First-principles data

- monoclinic ScSbN in P2_1/m, No. 11: r2SCAN+rVV10 formation energy from the elements -1.5 eV/atom
- orthorhombic Sb3S4 in Pnma, No. 62: r2SCAN+rVV10 formation energy from the elements -0.3 eV/atom
- ZnW2O5 in P21: DFT-r2SCAN formation energy from the elements -1.9 eV/atom
- CaTiO3 in R-3: B3LYP formation energy from the elements -3.4 eV/atom; vs measured: CaTiO3 (Pnma): formation enthalpy -1660.6 kJ/mol (298 K)